Computed values

rev-vdW-DF2 predicts that the band of the rock of SiH3 bonded to Ge (2 modes per cell) at the reacting site before the step SiH3* → SiH* + H2(g) (at two bonded surface atoms (Ge-SiH3 and Ge-H)) on H/Ge(110) (H-capped everywhere but the reacting site) (1.4 nm² cell) (remark: not checked against measurements) has an absolute IR intensity A per cell (E-field perpendicular to the surface) of 1.6 km/mol. PBEsol gives the band of the antisymmetric deformation of GeH3 bonded to Ge (2 modes per cell) at the reacting site after the step GeH4(g) → GeH3* + H* (at the two atoms of one dimer (bare Ge and bare Ge)) on otherwise H-terminated Si(001)-2×1 (2.4 nm² cell) (remark: not checked against measurements; the product may have lower forms; rough, from few k-points) an in-plane IR intensity per cell (x + y) of 92 km/mol. r2SCAN+rVV10 predicts that the band of the bend of OH bonded to two Al (one mode per cell) at the reacting site after the step O-MoF5* + H2O → O-MoF4(OH)* + HF (earlier: MoF6 binds at O-H and loses F as HF) on hydroxylated α-Al2O3(0001), with 15.3 bridging OH per nm² (1.4 nm² cell) (remark: not checked against measurements; the product may have lower forms; less sure, as it couples to atoms that were held) has an absolute IR intensity A per cell (E-field perpendicular to the surface) of 4.5 km/mol. r2SCAN+rVV10 gives the band of the bend of OH bonded to Si (the 3rd highest in wavenumber of 3 such; one mode per cell) at the reacting site after the step O-H* + Mo(NtBu)2(NMe2)2 → O-Mo(NtBu)2(NMe2)* + HNMe2 on hydroxylated (101) face of α-cristobalite SiO2 with 4.9 OH nm⁻² present as single silanols (1.6 nm² cell) (remark: not checked against measurements; the product may have lower forms; less sure, as it couples to atoms that were held) an absolute IR intensity A per cell (E-field perpendicular to the surface) of 29 km/mol.